Computed values

hexagonal Ta₂AlC(0001)/B2 PrCd(111) stack by r2SCAN+rVV10 -> work per unit area to separate the interface into two free surfaces 3.01 J m⁻², minimum interfacial distance 2.92 Å, contact potential difference V_CPD 1.35 eV
cubic perovskite KTaO₃(110)/orthorhombic perovskite LaCrO₃(100) stack by r2SCAN+rVV10 -> work per unit area to separate the interface into two free surfaces 3.32 J m⁻², minimum interfacial distance 1.96 Å, interfacial dipole energy -1.08 eV
tetragonal Ba₂SnO₄(001)/hexagonal CdSe(10-10) stack by r2SCAN+rVV10 -> work per unit area to separate the interface into two free surfaces 0.62 J m⁻², minimum interfacial distance 2.19 Å, interfacial dipole energy -2.43 eV
face-centered cubic Pd(111)/trigonal SrMg₂Sb₂(0001) stack by r2SCAN+rVV10 (remark: this method failed a lab check: work of separation) -> work per unit area to separate the interface into two free surfaces 2.23 J m⁻²